DFT results

Q: What does transition-state theory on HSE06-D3(BJ)//r2SCAN+rVV10 (no better than guessing on published processes) give for the initial uptake of MoCl5 after the inhibitor butylphosphonic acid (100 Pa; a full layer wherever it stays) on 2×1 reconstruction of Si(100) saturated with one H per dimer atom, compared against amorphous SiO2 carrying 4.1 OH per nm² (precursor supplied at 10 Pa) (remark: r2SCAN+rVV10 missed its lab check on sticking probabilities; first steps on ideal surfaces, not a film's selectivity; one patch of a glass that a learned potential made; the slab has a lower form; this approach missed its lab check on selectivity; uptake on SiO2 is rough)?
A: The base-10 logarithm of the ratio of uptake rates on H-passivated Si versus SiO2 at 250 °C is 2.7, the base-10 logarithm of the ratio of uptake rates on H-passivated Si versus SiO2 at 400 °C is 2.2 and the base-10 logarithm of the ratio of uptake rates on H-passivated Si versus SiO2 at 550 °C is 1.9.